{"formula": "polar orthorhombic hafnium oxide", "sg": "#29", "case": "C at the O position, charge +1, spin 1/2, on the O site with 4 Hf at a mean 2.18 Å, about C1 symmetry, nucleus: Hf with 7 O at 2.04 to 2.25 Å, 4.52 Å from the atom with the most spin", "xc": "r²SCAN on HSE06 geometries", "remark": "the electron may be partly the host's own; the isotropic part lacks core polarization", "A_iso(¹⁷⁷Hf) [MHz]": 13.4, "dipolar ¹⁷⁷Hf hyperfine coupling constant T (A∥ = a_iso + 2T) [MHz]": 1.02}